Computed values

With r2SCAN+rVV10, we obtain for a top Hf atom (originally bonded to 4 O and 3 Cl) carrying 1 CO on chlorine-terminated m-HfO2(-111) with a Cl surface density of 9.2 nm⁻² (simulation cell with a 1.31 nm² cross-section parallel to the surface) (remark: includes the strain of a crowded layer) a Bader charge on Hf of 2.47 e, a Q_Bader(ligands, total) of 0.01 e, an outward movement of the Hf atom of 3.61 Å, a d_min(Hf–surface) of 2.42 Å and a number of bonds anchoring the hafnium atom to the surface that remain of 3.